Computed values

| formula | symmetry | system | method | result |
|---|---|---|---|---|
| Cs₂Hg₃Hf₂S₈ | P-1 | - | MACE-MPA-0 (machine-learned potential) | lowest Γ-point phonon frequency excluding acoustic modes (imaginary reported as negative) 19.06 cm-1 |
| La₂Ni₂Ga | Immm | - | GGA-PBEsol | lowest Γ-point phonon frequency excluding acoustic modes (imaginary reported as negative) 85.24 cm-1 |
| YGaF6 | R-3 | - | GGA-PBEsol | lowest Γ-point phonon frequency excluding acoustic modes (imaginary reported as negative) 46.94 cm-1; average electronic part of the relative permittivity 2.105; orientationally averaged refractive index in the long-wavelength limit 1.451; signed birefringence (n_ε − n_ω) 0.002 |
| In₂BiSbS₂ | Cm | uniaxial strain ε = -2% along [010] | rVV10 | lowest Γ-point phonon frequency excluding acoustic modes (imaginary reported as negative) 39.73 cm-1 |